Simulation summary

## Mn2MgPbF8 (Cmmm, #65)
r²SCAN+U results
electron mass (along a): 0.77 m_e
electron mass (along b): 1.1 m_e
electron mass (along c): 1.3 m_e

## AgKS (Pnma, #62)
r²SCAN+rVV10 results
electron mass (along b): 0.52 m_e
electron mass (along c): 1.1 m_e
electron mass (along a): 1.5 m_e

## ZnCe2BaP4 (Cmcm, #63)
r²SCAN+rVV10 results
electron mass (along a): 1.6 m_e
electron mass (along c): 6.0 m_e
electron mass (along b): 6.2 m_e

## Be4Na3RbCl12 (R32, #155)
r²SCAN+rVV10 results
electron mass (in the ab plane): 0.48 m_e
electron mass (along c): 0.44 m_e

## GaYBaS4 (P2_1/m, #11)
r²SCAN+rVV10 results
electron mass (at 8° from [10−1]): 0.53 m_e
electron mass (along b): 0.60 m_e
electron mass (at 7° from [101]): 0.96 m_e

## NpCe2Na3Se6 (C2/m, #12)
r²SCAN+rVV10 results
electron mass (at 4° from c): 0.93 m_e
electron mass (across that direction): 1.1 m_e

## Ce(CN2)F (Cmcm)
r2SCAN results
electron mass (along c): 26 m_e
electron mass (along b): 31 m_e
electron mass (along a): 49 m_e

## ZnAcKS3 (P2_1/m, #11)
r²SCAN+rVV10 results
electron mass (along b): 0.27 m_e
electron mass (at 19° from the normal to the bc plane): 0.65 m_e
electron mass (at 19° from c): 1.4 m_e